First-principles data

1. Σ9 (110) twist grain boundary in bcc W: DFT-r2SCAN nearest-neighbour W–W spacing (minimum) 2.57 angstrom